We ran r²SCAN with independent particles and r²SCAN0's gap, where absorption reaches 1 per μm on pyrite-type SiO2 (gap: own, wavelength: 193, thickness: 500) and found that its photon energy at α = 1 × 10⁴ cm⁻¹ is 8.28 eV.

When Sb2TeS2 in Pnma (temperature: 900, bands: hse06, carriers: holes, doping: 19) is calculated with strained cells' levels (r²SCAN, without spin-orbit coupling), the deformation potential E_def of the valence band is 1.9 eV.